DFT results

BiTeS4 [P1]; r²SCAN+rVV10; density: 4.62 g/cm³; energy above competing phases: 55 meV/atom; cohesive energy: 3.03 eV/atom
ScSi3 [I4/mmm]; r2SCAN; density: 2.98 g/cm³; energy above competing phases: 236 meV/atom; cohesive energy: 4.71 eV/atom; states at Fermi level: 0.40 per eV per atom